Computed values

Compound & Space group & Functional & Result \\
\hline
Pt$_{2}$SnSb$_{3}$ & Pm & r2SCAN & n(Pt 5d) per atom summed over filled states 9.0; occupied Pt 5d band center relative to the Fermi level -3.97 eV; n(Sn 5s) per atom summed over filled states 1.6; occupied Sn 5s band center relative to the Fermi level -7.14 eV; n(Sn 5p) per atom summed over filled states 2.5; occupied Sn 5p band center relative to the Fermi level -3.06 eV \\
C14H18Br2I2N2 & P-1 & r²SCAN+rVV10 & n(C 2p) per atom summed over filled states 2.8; VBM-referenced center of mass of the occupied C 2p partial DOS -4.81 eV; n(H 1s) per atom summed over filled states 0.7; VBM-referenced center of mass of the occupied H 1s partial DOS -5.09 eV; n(N 2p) per atom summed over filled states 3.5; VBM-referenced center of mass of the occupied N 2p partial DOS -5.04 eV \\
MnNiSb$_{2}$ & P$\bar{3}$m1 & r2SCAN & n(Mn 3d) per atom summed over filled states 5.6; occupied Mn 3d band center relative to the Fermi level -3.46 eV; n(Ni 3d) per atom summed over filled states 8.9; occupied Ni 3d band center relative to the Fermi level -2.37 eV; n(Sb 5s) per atom summed over filled states 1.7; occupied Sb 5s band center relative to the Fermi level -9.92 eV \\
Mg$_{2}$PtNpO$_{8}$ & Cmmm & r2SCAN & n(O 2p) per atom summed over filled states 4.8; occupied O 2p band center relative to the Fermi level -2.95 eV \\
LiMnO(PO4) & P-1 & r²SCAN+U & n(Mn 3d) per atom summed over filled states 4.8; VBM-referenced center of mass of the occupied Mn 3d partial DOS -4.19 eV; n(P 3p) per atom summed over filled states 1.0; VBM-referenced center of mass of the occupied P 3p partial DOS -6.06 eV; n(O 2p) per atom summed over filled states 5.0; VBM-referenced center of mass of the occupied O 2p partial DOS -3.46 eV \\
Na3Ca(CO3)(PO4) & P21/m & r2SCAN & n(C 2p) per atom summed over filled states 1.4; VBM-referenced center of mass of the occupied C 2p partial DOS -5.65 eV; n(P 3p) per atom summed over filled states 1.1; VBM-referenced center of mass of the occupied P 3p partial DOS -4.66 eV; n(O 2p) per atom summed over filled states 5.0; VBM-referenced center of mass of the occupied O 2p partial DOS -2.51 eV \\
C$_{6}$H$_{18}$CoHgN$_{4}$S$_{5}$Sb$_{2}$ & P$\bar{1}$ & r²SCAN+rVV10 & n(N 2p) per atom summed over filled states 3.9; VBM-referenced center of mass of the occupied N 2p partial DOS -6.23 eV; n(H 1s) per atom summed over filled states 0.6; VBM-referenced center of mass of the occupied H 1s partial DOS -6.62 eV; n(Hg 5d) per atom summed over filled states 9.9; VBM-referenced center of mass of the occupied Hg 5d partial DOS -6.40 eV \\
K3Np2PuSe6 & C2/m & r²SCAN+rVV10 & n(K 3p) per atom summed over filled states 6.0; VBM-referenced center of mass of the occupied K 3p partial DOS -14.30 eV; n(Np 6d) per atom summed over filled states 1.9; n(Np 5f) per atom summed over filled states 4.2; VBM-referenced center of mass of the occupied Np 5f partial DOS -0.53 eV; n(Pu 6d) per atom summed over filled states 2.0 \\
KTlAs$_{2}$O$_{7}$ & P1 & r2SCAN & n(As 4s) per atom summed over filled states 0.6; VBM-referenced center of mass of the occupied As 4s partial DOS -8.20 eV; n(As 4p) per atom summed over filled states 1.2; VBM-referenced center of mass of the occupied As 4p partial DOS -4.27 eV; n(O 2p) per atom summed over filled states 5.0; VBM-referenced center of mass of the occupied O 2p partial DOS -2.01 eV \\
Co$_{2}$PdSn$_{4}$Se$_{12}$ & C2/m & r²SCAN+rVV10 & n(Sn 5p) per atom summed over filled states 2.1; n(Se 4p) per atom summed over filled states 4.4; VBM-referenced center of mass of the occupied Se 4p partial DOS -3.02 eV \\
K$_{3}$La$_{2}$AcS$_{6}$ & C2/m & r²SCAN+rVV10 & n(K 3p) per atom summed over filled states 6.0; VBM-referenced center of mass of the occupied K 3p partial DOS -12.34 eV; n(La 5d) per atom summed over filled states 1.7; n(La 4f) per atom summed over filled states 0.2; VBM-referenced center of mass of the occupied La 4f partial DOS -0.48 eV; n(Ac 6d) per atom summed over filled states 1.8 \\
RbMnPO$_{4}$ & P2$_{1}$ & r²SCAN+U & n(Rb 4p) per atom summed over filled states 6.0; VBM-referenced center of mass of the occupied Rb 4p partial DOS -9.87 eV; n(Mn 3d) per atom summed over filled states 5.2; VBM-referenced center of mass of the occupied Mn 3d partial DOS -2.18 eV; n(P 3p) per atom summed over filled states 1.1; VBM-referenced center of mass of the occupied P 3p partial DOS -5.97 eV \\
La$_{2}$Co$_{3}$Sn$_{5}$ & Ibam & r2SCAN & n(La 5d) per atom summed over filled states 2.3; occupied La 5d band center relative to the Fermi level -2.45 eV; n(La 4f) per atom summed over filled states 0.2; occupied La 4f band center relative to the Fermi level -1.44 eV; n(Co 3d) per atom summed over filled states 7.9; occupied Co 3d band center relative to the Fermi level -1.78 eV \\
LaPdGa$_{3}$Ge & I4mm & r2SCAN & n(La 5d) per atom summed over filled states 2.2; occupied La 5d band center relative to the Fermi level -2.74 eV; n(La 4f) per atom summed over filled states 0.2; occupied La 4f band center relative to the Fermi level -1.49 eV; n(Pd 4d) per atom summed over filled states 9.2; occupied Pd 4d band center relative to the Fermi level -4.00 eV \\
RbAuBr$_{3}$ & C2/m & r²SCAN+rVV10 & n(Rb 4p) per atom summed over filled states 6.0; VBM-referenced center of mass of the occupied Rb 4p partial DOS -10.10 eV; n(Au 5d) per atom summed over filled states 9.4; VBM-referenced center of mass of the occupied Au 5d partial DOS -3.38 eV; n(Br 4p) per atom summed over filled states 5.5; VBM-referenced center of mass of the occupied Br 4p partial DOS -2.31 eV \\
La$_{3}$P$_{2}$O & Pnma & r2SCAN & n(O 2p) per atom summed over filled states 4.6; occupied O 2p band center relative to the Fermi level -5.11 eV \\